diffusion of the B interstitial or interstitialcy along the Σ3 (112)[1-10] symmetric tilt grain boundary in diamond-cubic Si, charge state of the defect: 0 by DD-PBE0 (remark: not checked against measurements; a filled level lies in the conduction band, so the defect's own charge may not be the cell's; its electronic state is unsure) => lowest-direction migration energy relative to bulk 0.73 eV, migration barrier in the easiest direction minus the bulk's, plus the segregation energy -0.43 eV